When MgTa2O6 (space group Pbcn) is calculated with r2SCAN meta-GGA, the hole effective mass along [001] is 3.4 m_e, the hole effective mass along the b axis is 4.0 m_e and the hole eff. mass (a direction) is 8.6 m_e.
When monoclinic YCuSe₂ (space group P2/m, No. 10) is calculated with r2SCAN meta-GGA, the modulus of rigidity is 29.8 GPa, the modulus of elasticity is 76.7 GPa, the transverse contraction ratio is 0.29, the ρ is 5.57 g/cc, the B is 59.0 GPa and the universal anisotropy is 0.82. In experiments on YCuSe2 (trigonal, P-3), the density is 5.57 g/cm³ (X-ray).